r2SCAN run on bixbyite scandium(III) oxide, molybdenum dopant on a scandium site (MoSc), Wyckoff 8a site, 6-fold coordinated by O, mean neighbour distance 2.12 Å finished: Q_Bader(Mo), q = +3 = 2.92 e, Q_Bader(Mo), q = +2 = 2.63 e, Q_Bader(Mo), q = +1 = 2.30 e, Q_Bader(Mo), q = 0 = 1.90 e, Q_Bader(Mo), q = -1 = 1.55 e
ωB97M-V//PBE0-D3(BJ) run on the gas-phase reaction MoCl5(NMe2) → MoCl5 + NMe2 (remark: not checked against measurements; unsure, as CCSD(T) disagrees; spin-contaminated) finished: bond-breaking enthalpy at 298 K = 110.4 kJ mol⁻¹, ΔG (298 K, 1 bar) = 55 kJ mol⁻¹, ΔG (500 K, 1 bar) = 16 kJ mol⁻¹, ΔG (700 K, 1 bar) = -22 kJ mol⁻¹
ωB97M-V//PBE0-D3(BJ) run on gas-phase reaction Zr(NEtMe)(OMe)3 → ZrH(OMe)3 + MeN=CHMe (remark: not checked against measurements; the saddle lies below the separated products) finished: ΔH‡ (298 K), one step = 155.6 kJ mol⁻¹, one-step free-energy barrier, ΔG‡, at T = 298 K and p = 1 bar = 158 kJ mol⁻¹, one-step free-energy barrier, ΔG‡, at T = 500 K and p = 1 bar = 159 kJ mol⁻¹, one-step free-energy barrier, ΔG‡, at T = 700 K and p = 1 bar = 160 kJ mol⁻¹
harmonic transition-state theory on r2SCAN+rVV10//rev-vdW-DF2 run on the reaction Ni(tmeda)Cl2* + SiH3* → Ni(tmeda)Cl* + SiH3Cl* on Ni/Si-terminated NiSi(111), tmeda: tetramethylethylenediamine (remark: the same calculation in rev-vdW-DF2 missed its lab check on barriers; no saddle, as the path falls straight to the products; further bonds break past the saddle) finished: common logarithm of the rate constant of the forward reaction in s⁻¹ per site, at 200 °C and unit coverages = 1.0, common logarithm of the rate constant of the forward reaction in s⁻¹ per site, at 300 °C and unit coverages = 2.8, common logarithm of the rate constant of the forward reaction in s⁻¹ per site, at 400 °C and unit coverages = 4.1, lg(k_rev/s⁻¹) at 300 °C, site-normalised, unit coverages = -0.7
r2SCAN run on HfZrO4 [Pc], Al on Zr's site next to C on O's site, an ordered alloy, in its lowest form at each charge (remark: the supercell may bias an open shell's anisotropy; not checked against measurements) finished: rate of change of formation energy with (001) in-plane biaxial tensile strain at charge 0 = 13 meV/%, strain derivative of the defect formation energy under uniaxial tension along [100], charge state 0 = 35 meV/%
r2SCAN run on vacancy-compensated Ga-doped Pca2₁ Hf0.5Zr0.5O2, Ga on 6.25% of cation sites and vacancies on 1.56% of O sites, no applied stress, Hf15Zr15Ga2O63 quasirandom supercell (one configuration), homogeneous reversal via polar-spacer layer interchange (remark: the same calculation in r2SCAN+rVV10 missed its lab check; real films switch at far lower fields) finished: homogeneous-switching coercive field from the path's steepest slope, forward = 8.7 MV/cm, backward intrinsic coercive field (maximum-slope estimate from the switching path) = 6.1 MV/cm
CCSD(T)//ωB97X-D3(BJ) run on gas-phase DEA reaction CHFBrI + e⁻ → CHFI⁻ + Br (remark: not checked against measurements) finished: thermochemical threshold E_th(0 K) = 1.14 eV
RPBE//r2SCAN+rVV10 run on chlorinated m-HfO2(-111) with 9.2 Cl/nm², reaction Hf* + 4 Cl* + 4 HCOOH(g) → Hf vacancy + Hf(HCOO)4(g) + 4 HCl(g) at a top Hf atom (originally bonded to 4 O and 3 Cl), A = 1.31 nm² per surface cell (remark: r2SCAN+rVV10 missed its lab check on which materials etch; includes the strain of a crowded layer; may include a rearrangement of the surface) finished: net reaction energy per atom removed = -1.63 eV
transition-state theory on ωB97M-V//r2SCAN+rVV10 run on Ge(001)-(2×1):H, reaction PH3(g) + H* → PH2* + H2(g) (exchange with a surface group; the two bonds swap partners) at a surface Ge atom, lateral cell area of 2.56 nm² (remark: not checked against measurements) finished: base-10 logarithm of the per-site rate (s⁻¹, per free site) of barrier crossing from the gas at 1 Torr and 300 °C = -17.1, base-10 logarithm of the per-site rate (s⁻¹, per free site) of barrier crossing from the gas at 1 Torr and 400 °C = -14.1, base-10 logarithm of the per-site rate (s⁻¹, per free site) of barrier crossing from the gas at 1 Torr and 500 °C = -11.8, log10[k(300 °C)/s⁻¹], starting from the adsorbed state = -10.1, log10[k(400 °C)/s⁻¹], starting from the adsorbed state = -6.8, log10[k(500 °C)/s⁻¹], starting from the adsorbed state = -4.3
r2SCAN-D4//PBE0-D3(BJ) run on gas-phase reaction SiH3(iPr) → SiH2 + C3H8 (remark: the same calculation in ωB97M-V missed its lab check) finished: ΔH‡ (298 K), one step = 260.3 kJ mol⁻¹
PBEsol on r2SCAN geometries run on additional germanium atom in the amorphous InGaZnO4 matrix, in charge state +4, mean value across supercells (remark: not checked against measurements; a learned potential made the glass; a saddle is unconfirmed; charge or spin leaves the guest in some cells; a lower path may be missing) finished: energy barrier to migrate 10 Å from the most stable site = 4.94 eV
r2SCAN-D4//ωB97X-D3(BJ) run on gas-phase ion-pair formation e⁻ + Nb(O)Me2 → NbMe2⁺ + O⁻ + e⁻ (remark: not checked against measurements) finished: thermochemical threshold E_th(0 K) = 12.98 eV
r2SCAN-D4//ωB97X-D3(BJ) run on the gas-phase dissociative electron attachment e⁻ + TaCl4(SMe) → TaCl4⁻ + SMe (remark: not checked against measurements; a ground state's spin is unsure) finished: thermochemical threshold E_th(0 K) = 1.10 eV
PBE0-D3(BJ) run on gaseous TaI2 (remark: a ground state's spin is unsure) finished: spin-state splitting E_BS-doublet − E_quartet = 29.6 kJ mol⁻¹
PBE0-D3(BJ)//ωB97X-D3(BJ) run on gaseous IrCl3(OH), name: trichloro(hydroxo)iridium finished: ΔE_elec (doublet − quartet) = 0.27 eV
HSE06 run on rock-salt yttrium arsenide, r2SCAN-relaxed structure finished: ρ₀λ figure of merit in the constant-mean-free-path approximation = 128 ×10⁻¹⁶ Ω m²
CCSD(T)//ωB97X-D3(BJ) run on the gas-phase dissociative electron attachment e⁻ + CH2=CF → C2HF + H⁻, parent molecule: 1-fluorovinyl radical (remark: not checked against measurements) finished: thermochemical threshold E_th(0 K) = 1.43 eV
LC-ωPBE-D3(BJ)/SMD//B3LYP-D4 run on the aqueous cleavage of the Ge-Ge bond of GeH(SiH3)2-GeH3 (a cluster model of SiGe) by water, 3 further explicit waters, in pure water, direct path with no adduct (remark: this method missed its lab check; ωB97M-V's barriers for Ge and SiGe are far above those from measured etch rates) finished: ΔG‡(25 °C, largest rise from reactants or any earlier minimum) = 205.4 kJ mol⁻¹, lg(k/s⁻¹) per bond from Eyring theory in pure H2O at 25 °C = -23.2
HISS run on zinc-blende InP [F-43m], vacancy of P, net spin 1 μB at charge +2 and 0 μB at charge +1 (remark: one charge is never the lowest (negative U); from an extrapolated curve; such values missed their lab check) finished: Franck–Condon shift d_FC in charge state +2, from the geometry of charge state +1 = 0.77 eV
PBEsol run on vacancy-compensated Al-doped Pca2₁ ZrO2, Al on 6.25% of cation sites and vacancies on 1.56% of O sites, Zr30Al2O63 SQS (one configuration), (111) film, in-plane strain 0% biaxial, single domain, long axis labelled 1, polarization axis labelled 3 with its sense taken from the fluorite parent (remark: not checked against measurements) finished: C11 = 306 GPa, C22 = 365 GPa, C33 = 372 GPa, C23 = 127 GPa, C13 = 98 GPa, C12 = 123 GPa
r2SCAN on r2SCAN+rVV10 geometries run on sp²-bonded amorphous phase of BN, one Xe atom, bottleneck of one cell, ring atoms: 7 B and 7 N, center to nearest atom of unperturbed glass: 1.55 Å, shortest contact: 2.44 Å for Xe–B (remark: not checked against measurements; the glass is a bond-switching model; bonds of the glass change) finished: permeation barrier (highest point on the lowest-barrier path through the glass, relative to the free gas) = 6.99 eV, diffusion activation energy E_D (maximum along the most favourable pathway through the glass, measured from the most stable site) = 6.67 eV
r2SCAN run on amorphous In-Ga-Zn oxide (In:Ga:Zn = 1:3:2), Zn atom (with a share of the trapped electrons; neighbours O at 1.93, 2.00 and 2.07 Å; nearest metal Ga at 2.33 Å; 2.52 Å from the defect) at interstitial H (charge -1; as a hydroxyl; nearest metals Ga at 2.5 Å, Zn at 2.5 Å, Ga at 2.6 Å, In at 3.0 Å and Zn at 3.4 Å) (remark: not checked against measurements; a learned potential made the glass; metals trap two of the electrons, and in HSE06 such forms are almost never as stable as charge +1; without the cell's charged background, about 0.2 eV higher per unit of positive charge; with the core hole its sign may differ) finished: initial-state Zn 1s core-level binding energy shift relative to the Zn average in the defect-free film = 0.32 eV, initial-state Zn 1s core-level binding energy shift relative to the same atom in the defect-free structure = -0.16 eV
r2SCAN run on zinc [P63/mmc, No. 194], 1/3[-12-10](10-10) slip (remark: not checked against measurements) finished: unstable stacking fault energy γ_usf with relaxation only normal to the slip plane = 680 mJ/m², u_max/u_slip on the γ-line, with relaxation only perpendicular to the slip plane = 0.5, τ_max (relaxed only along the normal) = 8.52 GPa
RPBE run on S solute at the Σ9(221)[1-10] STGB in bcc Mo, one impurity atom per 0.89 nm² (remark: only its sign in r2SCAN was checked against measurements) finished: change in ideal work of separation per segregant atom, Rice-Wang thermodynamic model, segregant remaining at its as-fractured site (negative if embrittling) = -1.85 eV
one-shot HSE06 on r2SCAN+rVV10 orbitals and geometries run on substrate-free ZrO2 film with a thickness of 2 cation layers, cut parallel to the (010) plane of the polar Pca21 crystal, top and bottom surfaces each losing 2 O per 27 Å² cell and gaining 2 F per O lost, polar direction c (remark: not checked against measurements; the film left that phase as it relaxed, and what it became depends on the search; rough, as the bare film leaves this phase) finished: substitution energy per O replaced with 2 F, relative to the clean slab, with HF as reactant and H2O as by-product (negative if exothermic) = -2.185 eV
r2SCAN run on amorphous In-Ga-Zn-O (In:Ga:Zn = 2:1:1), O atom (bonded to 3 In and 1 Ga; 2.90 Å from the defect) at an O vacancy holding one H (charge -1; as H on metal; the missing O was bonded to 3 In and 1 Zn; nearest metals Ga at 1.6 Å, In at 1.7 Å, In at 2.4 Å, Zn at 3.0 Å and In at 3.6 Å) (remark: not checked against measurements; a learned potential made the glass; metals trap two of the electrons, and in HSE06 such forms are almost never as stable as charge +1; without the cell's charged background, about 0.2 eV higher per unit of positive charge; with the core hole its sign may differ) finished: initial-state O 1s core-level binding energy shift relative to the O average in the defect-free film = 0.53 eV, initial-state O 1s core-level binding energy shift relative to the same atom in the defect-free structure = 0.19 eV
transition-state theory with Eckart tunneling on PW6B95-D3(BJ)//ωB97X-D3(BJ) run on gas-phase ligand exchange between CuCl and SiH(CH3)3 to form CuH and SiCl(CH3)3 (remark: not checked against measurements; overstated, as the saddle lies below the reactants; the pair may be trapped as a complex) finished: log10 rate constant (cm3 molecule-1 s-1, 100 °C, high-P limit) = -13.2, log10 rate constant (cm3 molecule-1 s-1, 200 °C, high-P limit) = -13.3, log10 rate constant (cm3 molecule-1 s-1, 300 °C, high-P limit) = -13.3, log10 rate constant (cm3 molecule-1 s-1, 400 °C, high-P limit) = -13.2
HSE06 on r2SCAN geometries run on amorphous indium gallium oxide with an atomic In:Ga ratio of 1:2, In atom (bonded to 5 O; 2.01 Å from the defect) at an O vacancy (charge +2; the missing O was bonded to 4 In; nearest metals In at 2.0 Å, In at 2.2 Å, In at 2.5 Å, Ga at 3.2 Å and In at 3.5 Å) (remark: such values missed their lab check, which had only other elements; a learned potential made the glass; includes a lasting rearrangement of the glass) finished: C_Q (e²qQ/h) of ¹¹⁵In = -185 MHz
LAK on r2SCAN geometries run on a-InGaZnO4 model prepared by cooling at 3 K/ps, Ga atom (bonded to 4 O at 1.81 to 1.90 Å), sample 4, generated by quenching, no defect introduced (remark: such values missed their lab check; a learned potential made the glass; the sign means little, as η is near 1) finished: ⁷¹Ga NMR quadrupolar coupling parameter C_Q = -25.2 MHz
harmonic transition-state theory on rev-vdW-DF2 run on the reaction H2O* → OH* + H* on Ir(111) precovered with 13.6 F per nm², 1.03 nm² cell (remark: this method missed its lab check on clean surfaces' barriers) finished: log10 of the forward rate coefficient in s⁻¹ at 200 °C = -5.4, log10 of the forward rate coefficient in s⁻¹ at 300 °C = -2.1, log10 of the forward rate coefficient in s⁻¹ at 400 °C = 0.2, lg(k_rev/s⁻¹) at 300 °C, site-normalised, unit coverages = 8.5
r2SCAN+rVV10//rev-vdW-DF2 run on CH3O/ε-TaN(10-11) (N-terminated surface) (remark: the same calculation in rev-vdW-DF2 missed its lab check) finished: formation energy relative to CH4(g), H2O(g) and H2(g) = -1.23 eV
LAK + Boltzmann transport with a constant mean free path run on CdRuY4 [F-43m, No. 216], r2SCAN-relaxed structure (remark: the same calculation in r2SCAN missed its lab check) finished: ordinary low-field Hall coefficient R_H at 295 K (negative for electrons) = -0.466 ×10⁻¹⁰ m³/C